Calculated properties

At the GLLB-SC level, BaSrHf2O6 (space group P4/mmm) (under +3% shear between [110] and [001]) shows a theoretical minimum direct energy gap of 6.693 eV.
According to GW (G₀W₀@PBE), Mg3S2Se (space group P-3m1) (+2% biaxial strain in the (11-20) plane, other dimensions held) has a theoretical minimum direct energy gap of 3.866 eV.
According to mBJ, YScO3 (space group Pm-3m) has a theoretical minimum direct energy gap of 3.394 eV.
At the revPBE level, La3YO6 (space group P3m1) shows a theoretical minimum direct energy gap of 4.007 eV.
At the GW (G₀W₀@PBE) level, KNaCl2 (space group P-3m1) shows a theoretical minimum direct energy gap of 7.810 eV.
According to HSE06@PBE, HfZr3S8 (space group P-43m) has a theoretical minimum direct energy gap of 2.110 eV.
At the B3LYP level, Sc2YAlN4 (space group Cm) shows a theoretical minimum direct energy gap of 2.918 eV.
In experiments on Ga0.5In0.5P (alloy, F-43m), the band gap is 1.85 eV (direct). At the GW (G₀W₀@PBE) level, CuAu-type InGaP2 shows a theoretical minimum direct energy gap of 1.613 eV.